- intermetallic Ba2AgAu4In3 (space group P-4m2): DFT (r2SCAN) width of hyperbolic range 0.00 eV, mean interband ε2 from 800 to 2500 nm 34
- SrPdAl5 (space group P4/mmm): DFT (r2SCAN) absorption of a small sphere in water (400 to 700 nm) 13 μm²/μm³, absorption of a small sphere in water (700 to 1350 nm) 4.8 μm²/μm³
- intermetallic BaRh2Sn3 (space group Cmcm): DFT (r2SCAN) interband ε2 (3 eV) 9.8, interband ε2 (5 eV) 9.1
- cesium copper magnesium sulfide (CsCuMgS2) (space group Cmme): r²SCAN+rVV10 hole mass (along a) 0.65 m_e, hole mass (along c) 2.1 m_e, hole mass (along b) 47 m_e
- lanthanum hafnium boride (LaHfB4) (space group P6/mmm): DFT (r2SCAN) states at Fermi level with spin-orbit coupling 0.30 per eV per atom, cohesive energy with spin-orbit coupling 6.48 eV/atom
- cesium thallium plutonium oxide (CsTlPuO4) (space group Imma): DFT (r2SCAN) formation energy -2.14 eV per atom
- NaBa4Ru3O12 (space group P63mc): r²SCAN shifted to the HSE06 gap theoretical onset above band gap 0.02 eV, onset of direct absorption at 10 per μm 2.49 eV, direct absorption at 589 nm 0.00 per μm, efficiency of an ideal solar cell 0.5 μm thick by direct absorption 15.8 %
- C7H7CeN2O8 (space group P-1): r²SCAN+rVV10 magnetic moment 0.04 μB per atom